W₂Mo₂S₂Te₅Se in Pm
functional: PBE+D3(BJ)
density: 8.409 g/cm3
average nearest-neighbour interatomic distance: 2.568 Å
unit-cell edge length a: 5.815 Å
lattice parameter b: 3.380 Å
unit cell dimension c: 13.47 Å
angle β between the conventional lattice vectors a and c: 91.36 degrees

W₂CrMoO₁₂ in Amm2
functional: PBEsol
density: 5.402 g/cm3
average nearest-neighbour interatomic distance: 1.769 Å
unit-cell edge length a: 7.378 Å
lattice parameter b: 7.425 Å
unit cell dimension c: 7.942 Å
average distance from Mo to its 5 nearest neighbors: 1.859 Å

Al₆AsP₂Sb₃ in P31m
functional: PBEsol
density: 3.669 g/cm3
average nearest-neighbour interatomic distance: 2.466 Å
unit-cell edge length a: 7.139 Å
unit cell dimension c: 6.810 Å
average distance from As to its 4 nearest neighbors: 2.523 Å
average distance from P to its 4 nearest neighbors: 2.431 Å

SnCSi6 in Pm
functional: PBEsol
density: 3.306 g/cm3
average nearest-neighbour interatomic distance: 2.159 Å
unit-cell edge length a: 6.180 Å
lattice parameter b: 3.749 Å
unit cell dimension c: 6.487 Å
angle β between the conventional lattice vectors a and c: 90.18 degrees

HfNbZrTiO₈ in I-4
functional: PBE
density: 6.701 g/cm3
average nearest-neighbour interatomic distance: 1.956 Å
unit-cell edge length a: 5.039 Å
unit cell dimension c: 10.51 Å

Si₃Ge₃N₈ in Pm
functional: PBE
density: 4.221 g/cm3
average nearest-neighbour interatomic distance: 1.772 Å
unit-cell edge length a: 7.872 Å
lattice parameter b: 3.017 Å
unit cell dimension c: 7.901 Å
angle β between the conventional lattice vectors a and c: 119.7 degrees

Pt₃CoSi₄ in Cmc2₁
functional: PBEsol
density: 11.20 g/cm3
average nearest-neighbour interatomic distance: 2.340 Å
unit-cell edge length a: 7.064 Å
lattice parameter b: 11.77 Å
unit cell dimension c: 5.395 Å
average distance from Co to its 10 nearest neighbors: 2.568 Å

Al3GaPAs2Sb in Cm
functional: PBE
density: 3.854 g/cm3
average nearest-neighbour interatomic distance: 2.472 Å
unit-cell edge length a: 8.203 Å
lattice parameter b: 8.213 Å
unit cell dimension c: 5.797 Å
angle β between the conventional lattice vectors a and c: 90.08 degrees

MgCuO₂ in Amm2
functional: PBEsol
density: 4.624 g/cm3
average nearest-neighbour interatomic distance: 1.989 Å
unit-cell edge length a: 4.073 Å
lattice parameter b: 3.375 Å
unit cell dimension c: 6.262 Å
average distance from Cu to its 4 nearest neighbors: 2.022 Å

Ta₂CN in Imm2
functional: PBEsol
density: 14.69 g/cm3
average nearest-neighbour interatomic distance: 2.217 Å
average distance from C to its 6 nearest neighbors: 2.234 Å
average distance from N to its 6 nearest neighbors: 2.236 Å

GeHf₂O₆ in C2
functional: PBEsol
density: 5.809 g/cm3
average nearest-neighbour interatomic distance: 1.825 Å
unit-cell edge length a: 9.332 Å
lattice parameter b: 6.133 Å
unit cell dimension c: 5.510 Å
angle β between the conventional lattice vectors a and c: 107.7 degrees

CsSnI₂Cl in P4/mmm
functional: r²SCAN
density: 4.107 g/cm3
average nearest-neighbour interatomic distance: 3.201 Å
unit-cell edge length a: 6.290 Å
unit cell dimension c: 5.528 Å
average distance from I to its 2 nearest neighbors: 3.145 Å
average distance from Cl to its 2 nearest neighbors: 2.764 Å

Hf₃Rh₃Si₂Ge in P-6
functional: PBEsol
density: 11.51 g/cm3
average nearest-neighbour interatomic distance: 2.557 Å
unit-cell edge length a: 6.495 Å
unit cell dimension c: 3.841 Å
average distance from Ge to its 9 nearest neighbors: 2.682 Å
average distance from Si to its 9 nearest neighbors: 2.602 Å

AgAu₄CuSn₆ in R3
functional: r²SCAN
density: 10.37 g/cm3
average nearest-neighbour interatomic distance: 2.745 Å
unit-cell edge length a: 7.497 Å
unit cell dimension c: 16.49 Å
average distance from Au to its 8 nearest neighbors: 2.844 Å
average distance from Ag to its 8 nearest neighbors: 2.845 Å

Zn₂Cd₂SSeTe₂ in Pm
functional: PBEsol
density: 5.523 g/cm3
average nearest-neighbour interatomic distance: 2.526 Å
unit-cell edge length a: 7.382 Å
lattice parameter b: 4.238 Å
unit cell dimension c: 14.06 Å
angle β between the conventional lattice vectors a and c: 99.47 degrees

InGaAl2Se5S in Pm
functional: PBEsol
density: 4.368 g/cm3
average nearest-neighbour interatomic distance: 2.389 Å
unit-cell edge length a: 6.060 Å
lattice parameter b: 3.804 Å
unit cell dimension c: 10.97 Å
angle β between the conventional lattice vectors a and c: 90.25 degrees

Co2Ta3Nb3S12 in P321
functional: PBEsol
density: 6.881 g/cm3
average nearest-neighbour interatomic distance: 2.332 Å
unit-cell edge length a: 5.676 Å
unit cell dimension c: 11.46 Å
average distance from Ta to its 6 nearest neighbors: 2.459 Å
average distance from Nb to its 6 nearest neighbors: 2.462 Å

GaLu₂InO₆ in R3
functional: PBEsol
density: 8.646 g/cm3
average nearest-neighbour interatomic distance: 2.059 Å
unit-cell edge length a: 5.423 Å
unit cell dimension c: 14.26 Å
average distance from In to its 6 nearest neighbors: 2.196 Å
average distance from Lu to its 6 nearest neighbors: 2.207 Å

GdCo₃Ni₂ in P6/mmm
functional: PBEsol
density: 9.492 g/cm3
average nearest-neighbour interatomic distance: 2.466 Å
unit-cell edge length a: 4.791 Å
unit cell dimension c: 3.973 Å
average distance from Co to its 6 nearest neighbors: 2.404 Å
average distance from Ni to its 6 nearest neighbors: 2.420 Å

Al₄P₂AsSb in Pmm2
functional: PBE
density: 3.222 g/cm3
average nearest-neighbour interatomic distance: 2.453 Å
unit-cell edge length a: 4.057 Å
lattice parameter b: 8.123 Å
unit cell dimension c: 5.732 Å
average distance from Al to its 4 nearest neighbors: 2.488 Å

Ga₁₂TeS₅Se₆ in P31m
functional: PBE+D3(BJ)
density: 4.642 g/cm3
average nearest-neighbour interatomic distance: 2.429 Å
unit-cell edge length a: 6.462 Å
unit cell dimension c: 15.81 Å
average distance from Te to its 3 nearest neighbors: 2.643 Å
average distance from S to its 3 nearest neighbors: 2.380 Å

Fe₃WCo₂Ni₂ in Cmm2
functional: PBEsol
density: 11.01 g/cm3
average nearest-neighbour interatomic distance: 2.454 Å
unit-cell edge length a: 5.003 Å
lattice parameter b: 7.065 Å
unit cell dimension c: 5.008 Å
average distance from W to its 12 nearest neighbors: 2.511 Å

In6P2As2BiSb in C2
functional: PBEsol
density: 5.734 g/cm3
average nearest-neighbour interatomic distance: 2.648 Å
unit-cell edge length a: 6.188 Å
lattice parameter b: 18.62 Å
unit cell dimension c: 6.190 Å
angle β between the conventional lattice vectors a and c: 90.01 degrees

MgZn₃S₄ in P-43m
functional: PBE
density: 3.465 g/cm3
average nearest-neighbour interatomic distance: 2.376 Å
unit-cell edge length a: 5.508 Å
average distance from Zn to its 4 nearest neighbors: 2.367 Å
average distance from Mg to its 4 nearest neighbors: 2.439 Å

InAl₂GaAsPSb₂ in Cm
functional: PBEsol
density: 4.636 g/cm3
average nearest-neighbour interatomic distance: 2.490 Å
unit-cell edge length a: 13.98 Å
lattice parameter b: 4.208 Å
unit cell dimension c: 7.270 Å
angle β between the conventional lattice vectors a and c: 99.88 degrees

CoRuNi3Si10 in Imm2
functional: r²SCAN
density: 5.184 g/cm3
average nearest-neighbour interatomic distance: 2.320 Å
unit-cell edge length a: 3.790 Å
lattice parameter b: 5.454 Å
unit cell dimension c: 19.12 Å
average distance from Co to its 8 nearest neighbors: 2.305 Å

Al₃In in Pm-3m
functional: PBE
density: 4.228 g/cm3
average nearest-neighbour interatomic distance: 3.007 Å
unit-cell edge length a: 4.252 Å
average distance from Al to its 12 nearest neighbors: 3.007 Å
average distance from In to its 12 nearest neighbors: 3.007 Å

La₃In₄Ga in I4/mcm
functional: PBEsol
density: 7.144 g/cm3
average nearest-neighbour interatomic distance: 3.031 Å
unit-cell edge length a: 8.535 Å
unit cell dimension c: 12.07 Å
average distance from Ga to its 6 nearest neighbors: 3.139 Å

Ge₃C in P-4m2
functional: PBE
density: 5.452 g/cm3
average nearest-neighbour interatomic distance: 2.189 Å
average distance from Ge to its 4 nearest neighbors: 2.302 Å
average distance from C to its 4 nearest neighbors: 2.122 Å

Nb₈As₇P in P1
functional: PBE
density: 7.706 g/cm3
average nearest-neighbour interatomic distance: 2.597 Å
unit-cell edge length a: 6.345 Å
lattice parameter b: 6.903 Å
unit cell dimension c: 6.923 Å
average distance from P to its 6 nearest neighbors: 2.573 Å

HfSnGe₂Si₂N₈ in Pm
functional: PBE
density: 5.433 g/cm3
average nearest-neighbour interatomic distance: 1.822 Å
unit-cell edge length a: 8.207 Å
lattice parameter b: 3.136 Å
unit cell dimension c: 8.223 Å
angle β between the conventional lattice vectors a and c: 118.1 degrees

LaNi₄Pt in Cmmm
functional: PBE
density: 10.32 g/cm3
average nearest-neighbour interatomic distance: 2.550 Å
unit-cell edge length a: 4.953 Å
lattice parameter b: 9.127 Å
unit cell dimension c: 4.048 Å
average distance from Ni to its 6 nearest neighbors: 2.484 Å